DFT results

We ran DFT-PBEsol on Ce2CuAgO2S2 in P-4m2 (1 + 1 superlattice) and found that its ρ is 7.005 g/cc, its mean nearest-neighbor separation is 2.422 angstrom, its lattice parameter a is 3.879 angstrom, its lattice parameter c is 8.631 angstrom, its mean Cu–neighbor distance (4 nearest neighbors) is 2.532 angstrom and its mean Ag–neighbor distance (4 nearest neighbors) is 2.532 angstrom.
When ordered Si0.5Ge0.5O2 in P2221 (2 + 2 superlattice) is calculated with DFT-PBEsol, the conduction-band effective mass is 0.59 m_e.
We ran PET-OMAD-S (machine-learned potential) on Ti2ZnN in P63/mmc and found that its formation energy from the elements is -1.2 eV atom⁻¹.
When PbMgSeTe in P63mc is calculated with hybrid DFT (HSE06), the reciprocal of the direction-averaged inverse hole effective mass is 0.527 m_e.
When ordered Cs0.5Rb0.5BrCl2 in R-3m (1 + 1 superlattice) is calculated with DD-RSH-CAM, the calculated band gap is 5.5 eV.
We ran DFT-PBEsol on PdGa in Pm-3m and found that its Poisson's ratio from the Hill-averaged bulk and shear moduli is 0.412, its polycrystalline longitudinal sound velocity is 4.430 km/s, its polycrystalline transverse sound velocity is 1.713 km/s and its Debye temperature from elastic wave velocities is 237.8 K.
When Ir4In3Pb3 in P2/m (1 + 1 superlattice) is calculated with DFT (r2SCAN), the average volume per atom is 21 Å3/atom.
When tetragonal PbTiO3 in P4mm is calculated with DD-PBE0, the median optical transition energy is 7.921 eV.